Calculated properties

We ran DFT-HSE06 on Bi at the In position in thortveitite-type indium disilicate (site fraction 1/6) and found that its lattice constant a is 6.713 Å, its lattice constant b is 8.718 Å, its lattice constant c is 4.698 Å, its mean distance from the doped site to its 6 nearest neighbours is 2.361 Å and its change in volume per atom is 1.986 %. We ran DFT-PBEsol on triclinic NbTaAsP [P1] and found that its lattice constant a is 3.370 Å, its lattice constant b is 3.377 Å and its lattice constant c is 17.33 Å.